Calculated properties

Compound & Symmetry & System & Method & Work function [eV] \\
\hline
rhombohedral PtTe & R$\bar{3}$m & 2D sheet, 4 monolayers & r2SCAN+D3(BJ) & 4.7 \\
rhombohedral CSi$_{3}$ & R3m & (11$\bar{2}$0)-oriented surface, 6.7 Å thick film & PBEsol & 4.8 \\
tetragonal FeMnNi$_{2}$ & P4/mmm & (110)-oriented surface, 5.6 Å thick film & LDA & 4.5 \\
cubic Al$_{12}$W & Im$\bar{3}$ & (001)-oriented surface, 11.3 Å thick film & LDA & 4.2 \\